amorphous SiO2 surface with an OH density of 4.1 nm⁻², reaction O-H* + Cu(hfac)2 → O-Cu(hfac)* + Hhfac (Cu(hfac)2 = bis(hexafluoroacetylacetonato)copper) at a full inhibitor layer of (dimethylamino)trimethylsilane (bound by SiMe3(NMe2) + H* → SiC3H9* + C2H7N; 2.8 per nm²), 1.45 nm² supercell | r2SCAN+rVV10 (remark: one patch of a glass that a learned potential made; the slab has a lower form) | shorter reacting H–O bond distance at the saddle point: 1.17 Å | longer forming-or-breaking H-O distance at the TS: 1.26 Å | shortest reacting Cu–O bond distance in the transition-state structure, of 3: 1.94 Å | longest reacting Cu–O distance at the TS (of 3): 3.19 Å